Simulation summary

- cubic Au (gold) (Fm$\bar{3}$m, No. 225): DFT-LDA elastic modulus C$_{44}$ 39.35 GPa; vs measured: C44 42 GPa (cubic, single crystal, 296.5 K)
- B2 MgAu (Pm-3m): DFT (PBE) elastic modulus C$_{44}$ 49.83 GPa, isotropically averaged Drude plasma energy 8.715 eV, ρ × λ (directional average) 8.880 10⁻¹⁶ Ω m², Hill-averaged Poisson ratio 0.335, aggregate compressional wave velocity V$_P$ 3.477 km/s, transverse acoustic velocity v$_T$ in polycrystalline form 1.731 km/s
- ZrSe2 (P-3m1): PET-OMAD-S+D3(BJ) (machine-learned potential) elastic modulus C$_{44}$ 26.62 GPa, Hill-averaged Poisson ratio 0.206
- trigonal ScGaAlN$_3$ (P3m1, No. 156): MACE-MPA-0 (machine-learned potential) elastic modulus C$_{44}$ 97.46 GPa, Hill-averaged Poisson ratio 0.285, aggregate compressional wave velocity V$_P$ 8.575 km/s, transverse acoustic velocity v$_T$ in polycrystalline form 4.705 km/s, elastic Debye temperature θ$_D$ 726.3 K
- rhombohedral BiIn$_2$GaO$_6$ (R3, No. 146): PET-MAD-S 1.6 (machine-learned potential) elastic modulus C$_{44}$ 59.22 GPa
- trigonal HfWCN (P3m1, No. 156): PET-OMat-S (machine-learned potential) elastic modulus C$_{44}$ 150.3 GPa, Hill-averaged Poisson ratio 0.233, aggregate compressional wave velocity V$_P$ 6.255 km/s, transverse acoustic velocity v$_T$ in polycrystalline form 3.689 km/s, elastic Debye temperature θ$_D$ 542.4 K
- Li3Ag (Fm-3m): DFT (PBEsol) elastic modulus C$_{44}$ 21.65 GPa, Hill-averaged Poisson ratio 0.368
- rhombohedral YSc$_4$N$_5$ (R$\bar{3}$m, No. 166): SevenNet-0 (machine-learned potential) elastic modulus C$_{44}$ 100.7 GPa, Hill-averaged Poisson ratio 0.274, aggregate compressional wave velocity V$_P$ 8.388 km/s, transverse acoustic velocity v$_T$ in polycrystalline form 4.684 km/s, elastic Debye temperature θ$_D$ 674.7 K
- trigonal Cd$_3$MgSe$_2$Te$_2$ (P3m1, No. 156): SevenNet-l3i5+D3(BJ) (machine-learned potential) elastic modulus C$_{44}$ 9.97 GPa, Hill-averaged Poisson ratio 0.380, aggregate compressional wave velocity V$_P$ 3.335 km/s, transverse acoustic velocity v$_T$ in polycrystalline form 1.466 km/s, elastic Debye temperature θ$_D$ 156.5 K
- InNaO (P4/mmm): SevenNet-0 (machine-learned potential) elastic modulus C$_{44}$ 21.31 GPa, Hill-averaged Poisson ratio 0.250, aggregate compressional wave velocity V$_P$ 3.981 km/s, transverse acoustic velocity v$_T$ in polycrystalline form 2.299 km/s, elastic Debye temperature θ$_D$ 293.4 K
- rhombohedral Cd$_4$Zn$_3$SeTe$_6$ (R3m, No. 160): PET-MAD-S 1.6 (machine-learned potential) elastic modulus C$_{44}$ 14.90 GPa
- trigonal tellurium (P3$_1$21, No. 152): PBE+D3(BJ) (remark: doubtful) elastic modulus C$_{44}$ 51.39 GPa, Hill-averaged Poisson ratio 0.230; vs measured: C44 31.2 GPa (trigonal, single crystal), Poisson's ratio 0.33 (hexagonal)
- rhombohedral ordered Sn$_{0.125}$Si$_{0.875}$C (R3m, No. 160): PET-OMAD-S (machine-learned potential) elastic modulus C$_{44}$ 125.7 GPa, Hill-averaged Poisson ratio 0.195, empirically estimated Vickers hardness 23.02 GPa, aggregate compressional wave velocity V$_P$ 10.18 km/s, transverse acoustic velocity v$_T$ in polycrystalline form 6.268 km/s, elastic Debye temperature θ$_D$ 925.8 K
- tetragonal Ba$_2$TiO$_4$ (barium orthotitanate) (I4/mmm, No. 139): MACE-MPA-0 (machine-learned potential) elastic modulus C$_{44}$ 44.88 GPa
- Pd (Fm-3m): DFT-LDA elastic modulus C$_{44}$ 86.98 GPa, Hill-averaged Poisson ratio 0.380, aggregate compressional wave velocity V$_P$ 4.945 km/s, transverse acoustic velocity v$_T$ in polycrystalline form 2.174 km/s, elastic Debye temperature θ$_D$ 302.0 K; vs measured: C44 71.2 GPa (0 K, adiabatic), Poisson's ratio 0.39 (296 K, annealed), longitudinal speed of sound 4.68 km/s, transverse speed of sound 1900 m/s (fcc), Debye temperature 275 K
- tetragonal CsHgIBr$_2$ (P4/mmm, No. 123): PET-OMAD-S (machine-learned potential) elastic modulus C$_{44}$ 8.83 GPa, Hill-averaged Poisson ratio 0.309, aggregate compressional wave velocity V$_P$ 2.658 km/s, transverse acoustic velocity v$_T$ in polycrystalline form 1.397 km/s, elastic Debye temperature θ$_D$ 140.3 K